{"formula": "gaseous ScBr3", "case": "10 Pa in 100 Pa of N2", "xc": "CCSD(T)//PBE0-D3(BJ)", "remark": "not checked against measurements", "log10 of the equilibrium fraction of formula units that are monomers (100 °C)": -8.2, "log10 of the equilibrium fraction of formula units that are monomers (200 °C)": -5.0, "log10 of the equilibrium fraction of formula units that are monomers (300 °C)": -3.0, "log10 of the equilibrium fraction of formula units that are monomers (400 °C)": -1.5}